DD-PBE0 on HSE06 geometries predicts that Sr on Zr's site next to a vacancy of O in monoclinic ZrO2 (space group P21/c) (charge +1, spin 1/2, on the O site with 3 Zr at a mean 2.09 Å, about C1 symmetry, nucleus: Zr with 7 O at 2.03 to 2.26 Å, 2.17 Å from the atom with the most spin) (remark: this charge is never the stable one) has a ⁹¹Zr quadrupole coupling constant CQ of 15.3 MHz and an integrated spin magnetization in the atom's Voronoi volume of -0.006 electrons.